Calculated properties

gamma-VH₂, Sn_V defect, site fraction 1/16 by r²SCAN (remark: doubtful) → substitution energy E_sub 3.07 eV